* V₂Al₂C [R3̄m, No. 166], spin-orbit: if heavy: r2SCAN line resistivity at 8 nm linewidth and 300 K (square cross-section, r2SCAN with any spin-orbit coupling correction) 35.1 micro-ohm cm
* MgBe₄Se₅ [Cmc2₁, No. 36]: r2SCAN+rVV10 incompressibility 73 GPa
* CrCd₃Al₂₈Sb₃₂ [P4̄3m, No. 215]: r2SCAN+rVV10, quasi-harmonic to first order average linear thermal expansion coefficient at 300 K (dispersion-corrected r2SCAN) 4.3 10⁻⁶/K, r²SCAN mean coefficient of linear thermal expansion (CLTE) between 300 and 1000 K 4.9 10⁻⁶/K, r2SCAN-calculated mean Grüneisen constant at 300 K 0.54, constant-volume thermal pressure coefficient at 300 K from the r2SCAN functional 0.70 MPa/K
* MgSb₂I₂ [R3̄m, No. 166], carriers: electrons: HSE06 with spin-orbit coupling where it matters, at 300 K electron density-of-states effective mass (HSE06) 2.06 m_0
* AlSi₂C₂N [R3m, No. 160]: evGW0 from r2SCAN E_g^dir (evGW₀) 5.24 eV
* Co2Ni [Pnma]: phonons alone in PBEsol, with the spins held in order, at 300 K electron MFP for e-ph scattering ℓ_e-ph(300 K) 68.2 nm, resistivity due to electron-phonon scattering at 300 K 2.14 micro-ohm cm
* Sr₂AgSc₂Ge₂VO₁₂ [C2/c, No. 15]: r2SCAN modulus of rigidity 44 GPa, Young's modulus (Y) 116 GPa
* Ni₅Al₆O₁₄ [P1̄, No. 2]: r2SCAN ΔE_f -2.4 eV atom⁻¹
* AgZn2GaTe4 [I-42m], (101) surface: r2SCAN+rVV10 surface energy 0.5 J/m²
* Ac₂Te₃S₂(010) surface [Cmcm, No. 63]: r2SCAN surface energy 0.1 J/m²
* MgBeGeSiN₄ [Pc, No. 7]: r2SCAN (remark: without LO-TO splitting) highest-frequency Γ mode without LO–TO splitting 910 cm-1
* Ta9Fe21Al10 [P4/m], double counting: fixed, bands: r2scan, kelvin: 600: r2SCAN+DMFT at 600 K with a fixed double counting resistivity change with the assumed scattering rate scaled by 0.1 1 %, DMFT power factor in the paramagnetic state at 600 K 4.2 μW/(cm K²), electronic contribution to the thermal conductivity of the paramagnetic phase at 600 K (DMFT) 0.6 W/(m·K)
* Pb2ZrTiO6 [P4mm]: r2SCAN ΔE_f -2.6 eV atom⁻¹
* Zn₂FeWO₆ [P1, No. 1]: r2SCAN+U calculated E_g^dir 1.67 eV
* ZrAuGa [F4̄3m, No. 216], temperature: 300: Boltzmann equation in r2SCAN average lattice thermal conductivity at 300 K from the Boltzmann transport equation with r2SCAN 15.56 W/(m·K), smallest eigenvalue of the κ_L tensor at 300 K (r2SCAN-BTE) 15.56 W/(m·K), lattice thermal conductivity anisotropy ratio κ_max/κ_min at 300 K (BTE, r2SCAN) 1.00, average phonon broadening relative to mode frequency at 300 K from the BTE with the r2SCAN functional 0.58 %, fractional contribution of intermode tunnelling to κ_ph at T = 300 K from the phonon Boltzmann equation in r2SCAN 0.72 %
* MgWO₄ [P1̄, No. 2]: r2SCANh calculated E_g^dir 4.81 eV, calculated band gap with SOC 4.27 eV, calculated density 5.96 g cm⁻³, E_compound − E_competing phases 34 meV atom⁻¹ [experiment: MgWO4 (P2/c): density 6.89 g/cm³; MgWO4 (wolframite, P2/c): band gap 4.06 eV (direct, optical absorption)]
* Sr2EuNb4O8Te [P21/m], temperature: 300: r2SCAN (remark: without scattering by spins) largest eigenvalue of κ_lat (r2SCAN, phonon BTE, T = 300 K) 12.44 W/(m·K), isotropic average of the lattice thermal conductivity tensor at 300 K without isotopic disorder (phonon Boltzmann equation, r2SCAN meta-GGA) 8.81 W/(m·K), r2SCAN phonon thermal conductivity in the a direction at 300 K from Boltzmann transport theory 12.44 W/(m·K), κ_lat,b (300 K, BTE, r2SCAN) 11.93 W/(m·K), lattice contribution to the c-axis thermal conductivity at 300 K from Boltzmann transport theory at the r2SCAN level 1.94 W/(m·K)
* CdGa₂SiP₄ [I4̄2m, No. 121], temperature: 300: Boltzmann equation in PET-MAD, on a structure that the potential relaxed and DFT didn't coherence (tunnelling) conductivity normalised to total κ_L at 300 K (BTE, MLIP force constants) 0.37 %, MLIP-BTE ratio of four-phonon to total scattering for heat-conducting modes at T = 300 K 11.1 %, mean free path above which phonons carry half of the heat at 300 K (Boltzmann transport, machine-learned potential) 362.0 nm, phonon thermal conductivity along a at 300 K from the BTE with MLIP force constants 19.83 W/(m·K), MLIP-BTE κ_l ∥ b at 300 K 19.83 W/(m·K), lattice thermal conductivity along the c axis at 300 K (BTE, MLIP) 17.13 W/(m·K)
* Zn₄W₄Mo₃N₁₄ [P6̄m2, No. 187]: r2SCAN calculated density 10.16 g cm⁻³, cohesive energy (E_coh) 5.27 eV atom⁻¹
* Li₂Ca₂Sc₃Ni₄Zn₃Sb₇ [I4̄m2, No. 119]: HSE06 ΔE_f -0.7 eV atom⁻¹
* KAsP₂O₇ [P1̄, No. 2], non-spin-polarized: r2SCAN ΔE_f -2.1 eV atom⁻¹
* AgTiS₂ [P6₃/mmc, No. 194]: r2SCAN modulus of rigidity 25 GPa, Young's modulus (Y) 69 GPa
* Ti₂Zn₃Al₃ [Pmmm, No. 47]: r2SCAN incompressibility 116 GPa
* Bi2Ti2O7 [Cc], (010) surface: r2SCAN surface energy 0.9 J/m²